First-principles data

Calculations on the gas-phase ion-pair dissociation e⁻ + SiF₂Cl₂ → SiF₂Cl⁺ + Cl⁻ + e⁻ with PBE0-D3(BJ)//ωB97X-D3(BJ) (remark: not checked against measurements) yield a thermochemical threshold energy at 0 K of 9.95 eV.

Calculations on one Cl2 molecule in p-OSG (SiCOH) with 2 CH3 per 3 Si (cell composition Si₂₇C₁₈O₄₅H₅₄) (lowest-energy site in one cell, centered 3.02 Å from the nearest atom of the pristine glass, shortest contact Cl–O 2.69 Å) with r²SCAN on r²SCAN+rVV10 geometries (remark: not checked against measurements; the glass is a bond-switching model; for the intact gas, which may also react with the glass) yield a solution energy (from the free gas, negative if bound) of -0.22 eV.

Calculations on the reaction Ru(dmbd)(CO)2* + H2 → RuH(CO)2(dmbd·H)* (and then RuC8H12O2 leaves to the gas) on a-HfO₂ with 6.7 OH groups per nm² after chemisorption of Ru(DMBD)(CO)₃ as Ru(DMBD)(CO)₂* with loss of CO (A = 1.19 nm², P = 10 Pa) with transition-state theory on optB88-vdW//r²SCAN+rVV10 (remark: not checked against measurements; an upper limit; one patch of a glass that a learned potential made; the precursor's own reaction is doubtful; the saddle may be that of another motion) yield a log10 of the net rate per site in s⁻¹, ignoring competing reactions (150 °C) of -3.0, a log10 of the net rate per site in s⁻¹, ignoring competing reactions (250 °C) of -1.4, a log10 of the net rate per site in s⁻¹, ignoring competing reactions (350 °C) of -0.2 and a log10 of the net rate per site in s⁻¹, ignoring competing reactions (450 °C) of 0.6.

With r²SCAN+rVV10, we obtain for initially bare Cu(110), after adsorbing 11.2 Cl per nm² (0.72 nm² cell) (remark: a rebuilt layer, which a real surface needn't reach; this method missed its lab check on level shifts) a work function of 6.08 eV and a change in work function from the unmodified surface of 1.54 eV.

With HISS, we obtain for the V_O–V_O pair in beta-gallium sesquioxide (O sites with 3 Ga ligands, mean bond length 1.91 Å, and 4 Ga ligands, mean bond length 2.01 Å, net spin moment 1 μB when the charge is +3 and 0 μB when it is +2, metastable geometry at charge +2) (remark: one charge is never the lowest (negative U); the pair isn't bound at some charges; such values missed their lab check) a relaxation energy (charge +3, from the geometry of charge +2) of 1.50 eV, a Huang Rhys factor (charge +3, from the geometry of charge +2) of 48, an effective phonon energy (charge +3, along the +3/+2 configuration coordinate) of 27 meV, a relaxation energy (charge +2, from the geometry of charge +3) of 1.55 eV, a Huang Rhys factor (charge +2, from the geometry of charge +3) of 60 and an effective phonon energy (charge +2, along the +3/+2 configuration coordinate) of 22 meV.

With binary-encounter-Bethe (BEB) theory on Hartree-Fock orbitals with an ωB97M-V threshold, we obtain for gaseous Si(OtBu) (name: (tert-butoxo)silicon) (remark: not checked against measurements) an electron-impact ionization rate coefficient (Maxwellian electrons, kT = 2 eV) of 1.4e-15 m³/s, an electron-impact ionization rate coefficient (Maxwellian electrons, kT = 3 eV) of 6.1e-15 m³/s, an electron-impact ionization rate coefficient (Maxwellian electrons, kT = 5 eV) of 2.7e-14 m³/s and an electron-impact ionization rate coefficient (Maxwellian electrons, kT = 10 eV) of 1.2e-13 m³/s.

With DFT-r2SCAN, we obtain for an O atom (bonded to 3 In; 3.03 Å from the defect) at an O vacancy (charge 0; the missing O was bonded to 3 In; nearest metals In at 1.9 Å, In at 2.0 Å, In at 2.3 Å, In at 3.5 Å and In at 3.8 Å) in a-InGaZnO (In:Ga:Zn = 10:1:1) (remark: such values missed their lab check; a learned potential made the glass; it may ionize in a larger cell) a quadrupole coupling C_Q of ¹⁷O of 6.23 MHz and a field-gradient asymmetry η of 0.20.

With DFT-r2SCAN, we obtain for a Zn atom (neighbours O at 1.97, 1.98, 2.15 and 2.20 Å; nearest metal In at 3.06 Å; 2.03 Å from the defect) at an O vacancy (charge +1; the missing O was bonded to 3 In and 1 Zn; nearest metals Zn at 2.0 Å, In at 2.1 Å, In at 2.6 Å, In at 3.1 Å and Zn at 3.6 Å) in amorphous In-Ga-Zn oxide (In:Ga:Zn = 4:2:3) (remark: a learned potential made the glass; it may ionize in a larger cell; this form is never the stable one in HSE06) a net s spin on the atom (in its PAW sphere) of 0.017 electrons, a net p spin on the atom (in its PAW sphere) of 0.010 electrons and a net d spin on the atom (in its PAW sphere) of 0.002 electrons.

Calculations on the surface reaction CH₃C(ads) → CH₃(ads) + C(ads) on Si-terminated MnP-type RhSi(011) (indexed with b < a < c) with harmonic transition-state theory on RPBE//rev-vdW-DF2 yield a log10 of the forward rate constant in s⁻¹ (200 °C) of -4.2, a log10 of the forward rate constant in s⁻¹ (300 °C) of -1.1, a log10 of the forward rate constant in s⁻¹ (400 °C) of 1.1 and a log10 of the backward rate constant in s⁻¹ (300 °C, per site at unit coverages) of -2.1.

Calculations on the reaction CH3O* → CH3* + O* on Ir(111) with r²SCAN+rVV10//rev-vdW-DF2 (remark: not checked against measurements) yield a reaction energy (each species adsorbed separately) of -0.48 eV.

Calculations on the gas-phase dissociation MeNHNH2⁺ → CH3NHNH⁺ + H (parent molecule: methylhydrazine) with ωB97M-V//ωB97X-D3(BJ) (remark: not checked against measurements) yield a dissociation energy at 0 K of 2.90 eV.

With scalar-relativistic MP2, we obtain for a two-atom system of uncharged Mg and Fe in free space (energies in the center-of-mass system, classical scattering by the repulsive branch of the lowest state identified) (remark: not checked against measurements; less sure, as one determinant describes the pair poorly) a momentum-transfer cross section (at 100 eV) of 2.84 Å², a momentum-transfer cross section (at 300 eV) of 1.62 Å², a momentum-transfer cross section (at 1000 eV) of 0.750 Å² and a momentum-transfer cross section (at 3000 eV) of 0.345 Å².